First-principles data

With PBE, we obtain for Co3Pd [Pmmm] (remark: doubtful: it includes the strain energy of another functional's geometry) a formation enthalpy of 0.08 eV atom⁻¹.

Calculations on ordered GaAs0.5Sb0.5 [P3m1] with PBE yield a formation enthalpy of -0.22 eV atom⁻¹.

Calculations on C3N5Ta8 [Pmmm] (Pmmm chemical order, 54% hetero-pairs) with PBE yield a formation enthalpy of -0.79 eV atom⁻¹.

With PET-OMAD-S (machine-learned potential), we obtain for TaS2 [C2/m] (remark: doubtful: it includes the strain energy of another functional's geometry) a formation enthalpy of -1.11 eV atom⁻¹. Measurements on TaS2 (phase not stated) find a formation enthalpy of -354 kJ/mol (298.15 K).

Calculations on Hf3Zr4Si [Pmm2] with r2SCAN+rVV10 (remark: doubtful: it includes the strain energy of another functional's geometry) yield a formation enthalpy of -0.09 eV atom⁻¹.

With MACE-MPA-0 (machine-learned potential), we obtain for ordered In0.8Ga0.2P0.8As0.2 [Imm2] a formation enthalpy of -0.26 eV atom⁻¹.

With r2SCAN+rVV10, we obtain for CCl2Ti2 [P-3m1] a formation enthalpy of -1.69 eV atom⁻¹.

With r2SCAN+rVV10, we obtain for Al4C2Si [R3m] (remark: doubtful: it includes the strain energy of another functional's geometry) a formation enthalpy of 0.16 eV atom⁻¹.

With PBE+U, we obtain for EuNb2O7Rb2 [I4/mmm] a formation enthalpy of -2.93 eV atom⁻¹.

With PET-OMat-S (machine-learned potential), we obtain for CMnY [P4/nmm] a formation enthalpy of -0.29 eV atom⁻¹.

With PBEsol, we obtain for CoMo7 [Cmmm] a formation enthalpy of 0.09 eV atom⁻¹.

Calculations on Al2AsGa2N3 [P3m1] with PET-OMat-S (machine-learned potential) yield a formation enthalpy of -0.61 eV atom⁻¹.

With r2SCAN+rVV10, we obtain for Co3PtRh [R3m] (remark: doubtful: it includes the strain energy of another functional's geometry) a formation enthalpy of 0.03 eV atom⁻¹.

Calculations on Bi4S3Te3 [C2/m] with PBE+D3(BJ) yield a formation enthalpy of -0.30 eV atom⁻¹.

Calculations on C2GeIn4 [R3m] with MACE-MPA-0 (machine-learned potential) (remark: doubtful: it includes the strain energy of another functional's geometry) yield a formation enthalpy of 0.82 eV atom⁻¹.

With r2SCAN+D4, we obtain for ordered BiTe0.5Se0.5 [P3m1] (remark: doubtful: it includes the strain energy of another functional's geometry) a formation enthalpy of -0.29 eV atom⁻¹.

Calculations on AgGaTe2 [Ama2] with PBE+D3(BJ) yield a formation enthalpy of -0.15 eV atom⁻¹. In the lab, AgGaTe2 (I-42d) shows a formation enthalpy of -0.3099 eV/atom (298 K, EMF).

Calculations on SiZr [Cmmm] with MS2 (remark: doubtful: it includes the strain energy of another functional's geometry) yield a formation enthalpy of -0.51 eV atom⁻¹. Experimentally, SiZr (FeB type, Pnma) has a formation enthalpy of -37 kcal/mol (298 K).

With PBE, we obtain for Ta3Nb4N7 [I4mm] a formation enthalpy of -0.97 eV atom⁻¹.

With MACE-MPA-0 (machine-learned potential), we obtain for half-Heusler HoNiSb a formation enthalpy of -0.91 eV atom⁻¹.

With MS2, we obtain for C15 Mg2La [Fd-3m] a formation enthalpy of -0.13 eV atom⁻¹.

With MACE-MPA-0 (machine-learned potential), we obtain for Ba3Hf2O9Sn [P-3m1] a formation enthalpy of -3.14 eV atom⁻¹.

Calculations on AlInO3 [P6_3/mmc] with MACE-MPA-0 (machine-learned potential) yield a formation enthalpy of -2.43 eV atom⁻¹.

Calculations on Cl2P2RuW [P-6m2] with LDA (remark: doubtful: it includes the strain energy of another functional's geometry) yield a formation enthalpy of -0.20 eV atom⁻¹.

With PBE, we obtain for Hf2Sb3V [Cmcm] a formation enthalpy of -0.37 eV atom⁻¹.

With PET-OMat-S (machine-learned potential), we obtain for ordered Ge1.5Si1.5N4 [Pm] a formation enthalpy of -0.62 eV atom⁻¹.

With LDA, we obtain for AgGaSeTe [Cm] a formation enthalpy of -0.10 eV atom⁻¹.

Calculations on FeSi [P63/mmc] (started as NiAs type) with PBE (remark: doubtful: it includes the strain energy of another functional's geometry) yield a formation enthalpy of -0.27 eV atom⁻¹. Experimentally, FeSi (P213) has a formation enthalpy of -19 kcal/mol (298 K).

Calculations on Pb3Si5 [Cm] with PBE (remark: doubtful: it includes the strain energy of another functional's geometry) yield a formation enthalpy of 0.32 eV atom⁻¹.

Calculations on In6MoTa [P4/mmm] with PBE yield a formation enthalpy of 0.29 eV atom⁻¹.

With WC, we obtain for MnMoN2 [P-6m2] (remark: not the ground state; doubtful: it includes the strain energy of another functional's geometry) a formation enthalpy of -0.40 eV atom⁻¹.

With MACE-MPA-0 (machine-learned potential), we obtain for Al2CoIr [P4/mmm] a formation enthalpy of -0.77 eV atom⁻¹.